Computed values

formula	space group	system	functional	remark	energy of formation [eV]
SrClBr	P4/nmm, No. 129	neutral chlorine-site vacancy, 24 atoms per supercell, pure elements as reference	PBEsol+D3(BJ)	doubtful: it includes the strain energy of another functional's geometry	4.80
ordered Mg0.25Cd0.75Te	I-42m, No. 121	neutral tellurium-site vacancy, 32 atoms per supercell, pure elements as reference	DFT (PBEsol)	-	2.74
Zr2TiAu	P4/mmm	neutral Zr-on-Ti antisite, 32-atom cell, from the pure elements	DFT (r2SCAN)	-	0.02
BiBaLi	P4/nmm, No. 129	neutral lithium-site vacancy, 24 atoms per supercell, pure elements as reference	r2SCAN+rVV10	-	1.47
ordered Hf0.25Zr0.75TiN	Pm, No. 6	neutral nitrogen-site vacancy (next to 5 Ti and 1 Zr), 24 atoms per supercell, pure elements as reference	PET-OMat-S (machine-learned potential)	-	4.11
ordered Mg0.125Zn0.875O	C2, No. 5	neutral zinc-site vacancy (site 1 of 4), 32 atoms per supercell, pure elements as reference	WC	doubtful: it includes the strain energy of another functional's geometry	6.21
ordered Cd0.75Zn0.25Se0.25Te0.75	Pm, No. 6	neutral zinc-site vacancy, 32 atoms per supercell, pure elements as reference	MACE-MPA-0 (machine-learned potential)	-	1.47
Ru2BiScO6	R3, No. 146	neutral oxygen-site vacancy (3-fold site), 30 atoms per supercell, pure elements as reference	SevenNet-l3i5 (machine-learned potential)	-	3.85
Zn3Ir3Mg2	Amm2, No. 38	neutral iridium-site vacancy (site 1 of 2), 24 atoms per supercell, pure elements as reference	r2SCAN-L	doubtful: it includes the strain energy of another functional's geometry	0.93
K2Li3I5	C2/m	neutral Li vacancy (6-fold site), 30-atom cell, from the pure elements	SOGGA	doubtful: it includes the strain energy of another functional's geometry	3.42
AgPt2Mg4	R-3m, No. 166	neutral native silver interstitial, 28 atoms per supercell, pure elements as reference	TM	doubtful: it includes the strain energy of another functional's geometry	-0.36
Hf3V8Mo	Cm	neutral V vacancy (site 2 of 4), 36-atom cell, from the pure elements	DFT (r2SCAN)	-	2.28
ordered Sn0.4Ge0.6S0.4Se0.6	Cm, No. 8	neutral germanium-site vacancy (next to 2 S and 4 Se), 30 atoms per supercell, pure elements as reference	DFT (PBEsol)	-	0.40
Cd2P2O7	P-1	neutral Li interstitial, 44-atom cell, from the pure elements	DFT (r2SCAN)	-	-0.29
Pb2MgSSe2	P3m1, No. 156	neutral magnesium-site vacancy, 24 atoms per supercell, pure elements as reference	DFT (LDA)	-	3.36
Cu6AgPt	P4/mmm, No. 123	neutral platinum on the silver site, 32 atoms per supercell, pure elements as reference	PET-MAD-S 1.6 (machine-learned potential)	-	-1.03